r2SCANh predicts that Li₂ZnBr₂I₂ (P1) (ε_[010] = +2%, uniaxial) has a computed smallest direct gap of 4.613 eV.
r2SCAN predicts that Cs₄RbCuSb₂ (R3̄m) (ε_[11̄00] = -1%, uniaxial) has a volume of 44.3 Å³/atom.
MS-PBEl gives In6N3P2As (Pmm2) a volume of 17.2 Å³/atom.
r2SCAN-L gives TiNbAl6 (Cmme) (at 8 GPa) a computed band gap of 0.00 eV.
LDA (VWN) gives Ta3W2Mo3 (Immm) a computed band gap of 0.00 eV.
PBEsol predicts that MoCu (Pmma) has a density of states within about 0.2 eV of the Fermi level of 0.738 states/eV per atom and a mean Fermi velocity of 3.776 10⁵ m/s.
SevenNet-0 (machine-learned potential) gives Ba2RuCdN (P4/mmm) a lowest optical phonon at the zone centre (negative if imaginary) of 19.49 cm⁻¹.
SCAN predicts that a sheet of HfSn₂S₆ has an electron affinity of 5.61 eV.
PBEsol+SOC gives Fe₃Ni (P2/m) a computed band gap of 0.00 eV.
vdW-DF-cx predicts that AgNaIn₂Te₄ (I4̄2m) (lattice fixed to that of AgCuIn₂Te₄) has a computed band gap of 0.46 eV.
PBEsol gives Ti₂Al₇ (Fmmm) an elastic Debye temperature of 545.5 K.
PBEsol predicts that MgMnSe2 (P-4m2) has a mean electron mass of 1.82 m_e.
DD-r2SCANH gives Ca₃ZnO₄ (Amm2) a computed smallest direct gap of 5.178 eV and a median energy of the optical transitions of 11.14 eV.
r2SCAN gives LuPd₃Au (P1̄) an energy of formation of -0.68 eV/atom.
r2SCAN predicts that BaRu₂SbP (I4mm) has a density of 7.277 g/cm³, a mean distance to the nearest neighbour of 2.603 Å, a lattice constant a of 4.171 Å, a lattice constant c of 12.91 Å and a mean distance from the Sb site to its 4 nearest neighbours of 2.587 Å.
r2SCAN predicts that CuTa₃Nb₂Ru₆ (P4mm) has a density of 12.62 g/cm³, a mean distance to the nearest neighbour of 2.664 Å, a lattice constant a of 3.128 Å, a lattice constant c of 18.81 Å and a mean distance from the Cu site to its 8 nearest neighbours of 2.628 Å.